According to B2GP-PLYP-D3(BJ)//ωB97X-D3(BJ), electron-impact dissociative attachment of SeH(SH) gas forming Se(SH) and H⁻ (remark: not checked against measurements) has a thermochemical onset at 0 K of 2.24 eV. At the ωB97M-V//ωB97X-D3(BJ) level, the formation of the CO⁺/FeBr(CO)3⁻ ion pair in electron collisions with free FeBr(CO)4 molecules (remark: not checked against measurements; the double hybrid and the other functionals disagree) shows a thermochemical onset at 0 K of 12.58 eV. At the CCSD(T)//ωB97X-D3(BJ) level, P(SiH3)(g) + e⁻ → P(g) + SiH3⁻(g) (remark: not checked against measurements) shows a thermochemical onset at 0 K of 1.16 eV. According to ωB97M-V//ωB97X-D3(BJ), the gas-phase dissociative electron attachment e⁻ + InH(OEt) → InH⁻ + OEt (remark: not checked against measurements; a structure keeps a stray imaginary mode) has a thermochemical onset at 0 K of 1.49 eV. According to CCSD(T)//ωB97X-D3(BJ), the dissociative (e,2e) ionization of gas-phase Ga(SiH3)3 to SiH3⁺ and neutral Ga(SiH3)2 (remark: not checked against measurements) has a thermochemical onset at 0 K of 10.93 eV. At the B2GP-PLYP-D3(BJ)//ωB97X-D3(BJ) level, the gas-phase dissociative ionization e⁻ + GeCl3(OiPr) → GeCl2(OiPr)⁺ + Cl + 2 e⁻ (remark: not checked against measurements) shows a thermochemical onset at 0 K of 11.62 eV. According to CCSD(T)//ωB97X-D3(BJ), the gas-phase dissociative electron attachment e⁻ + PMe2(SMe) → PMe2⁻ + SMe (remark: not checked against measurements) has a thermochemical onset at 0 K of 2.22 eV. According to PBE0-D3(BJ)//ωB97X-D3(BJ), the gas-phase dissociative ionization e⁻ + RuF5 → RuF4⁺ + F + 2 e⁻ (remark: not checked against measurements; a ground state's spin is unsure) has a thermochemical onset at 0 K of 14.16 eV. According to CCSD(T)//ωB97X-D3(BJ), the gas-phase dissociative ionization e⁻ + InEtCl2 → InEtCl + Cl⁺ + 2 e⁻ (remark: not checked against measurements) has a thermochemical onset at 0 K of 16.79 eV. According to ωB97M-V//ωB97X-D3(BJ), the gas-phase dissociative ionization e⁻ + HCNH → HNC + H⁺ + 2 e⁻ (parent molecule: iminomethyl radical) (remark: not checked against measurements) has a thermochemical onset at 0 K of 14.76 eV. At the CCSD(T)//ωB97X-D3(BJ) level, the gas-phase ion-pair formation e⁻ + GeH2(NH2)2 → GeH(NH2)2⁺ + H⁻ + e⁻ (remark: not checked against measurements) shows a thermochemical onset at 0 K of 9.02 eV. At the ωB97M-V//ωB97X-D3(BJ) level, the reaction Ta(OH)4(g) + e⁻ → Ta(OH)3⁺(g) + OH⁻(g) + e⁻ (remark: not checked against measurements) shows a thermochemical onset at 0 K of 9.00 eV. According to r2SCAN-D4//ωB97X-D3(BJ), the gas-phase EI fragmentation pathway Si(SiH3)F3 + e⁻ → [SiF3]⁺ + SiH3 + 2e⁻ (remark: not checked against measurements) has a thermochemical onset at 0 K of 12.52 eV. At the PBE0-D3(BJ)//ωB97X-D3(BJ) level, the gas-phase ion-pair formation e⁻ + dioxane → C4H7O2⁺ (SMILES [CH]1COCCO1) + H⁻ + e⁻ (parent molecule: 1,4-dioxane) (remark: not checked against measurements) shows a thermochemical onset at 0 K of 9.80 eV. At the B2GP-PLYP-D3(BJ)//ωB97X-D3(BJ) level, the CHI2 + I⁺ + 2e⁻ channel in the electron ionization of gas-phase CHI3 (remark: this method's mean absolute error is over its lab check's limit) shows a thermochemical onset at 0 K of 12.20 eV. At the ωB97M-V//ωB97X-D3(BJ) level, the gas-phase ion-pair formation e⁻ + Zr(NMe2)2(OH)2 → Zr(NMe2)2(OH)⁺ + OH⁻ + e⁻ (remark: not checked against measurements) shows a thermochemical onset at 0 K of 9.23 eV. At the r2SCAN-D4//ωB97X-D3(BJ) level, the gas-phase dissociative ionization e⁻ + AlMe2(acac) → AlMe2 + acac⁺ (rearranged) + 2 e⁻ (acac: acetylacetonato) (remark: not checked against measurements) shows a thermochemical onset at 0 K of 14.21 eV. At the ωB97M-V//ωB97X-D3(BJ) level, the gas-phase dissociative electron attachment e⁻ + SO(OH)2 → SO(OH) + OH⁻ (parent molecule: sulfurous acid) (remark: not checked against measurements) shows a thermochemical onset at 0 K of 1.44 eV. According to PBE0-D3(BJ)//ωB97X-D3(BJ), the gas-phase ion-pair formation e⁻ + NiCp(allyl) → NiCp⁺ + allyl⁻ + e⁻ (remark: not checked against measurements) has a thermochemical onset at 0 K of 9.25 eV. According to r2SCAN-D4//ωB97X-D3(BJ), dissociative electron capture by gaseous MoOCl2 to give MoCl2⁻ and atomic oxygen (remark: not checked against measurements) has a thermochemical onset at 0 K of 4.44 eV. At the CCSD(T)//ωB97X-D3(BJ) level, the gas-phase dissociative ionization e⁻ + GaMe2(NH2) → GaMe2 + NH2⁺ + 2 e⁻ (remark: not checked against measurements) shows a thermochemical onset at 0 K of 15.19 eV. According to B2GP-PLYP-D3(BJ)//ωB97X-D3(BJ), the gas-phase EI fragmentation pathway Ni(CO)3(OH2) + e⁻ → [Ni(CO)3]⁺ + H2O + 2e⁻ (remark: not checked against measurements; the double hybrid and the other functionals disagree) has a thermochemical onset at 0 K of 9.99 eV. According to B2GP-PLYP-D3(BJ)//ωB97X-D3(BJ), the gas-phase dissociative ionization e⁻ + GeMe3(NH2) → GeMe3⁺ + NH2 + 2 e⁻ (remark: not checked against measurements) has a thermochemical onset at 0 K of 10.03 eV. At the CCSD(T)//ωB97X-D3(BJ) level, the gas-phase dissociative ionization e⁻ + SiMe3Cl → SiMe2Cl + CH3⁺ + 2 e⁻ (remark: not checked against measurements) shows a thermochemical onset at 0 K of 13.77 eV.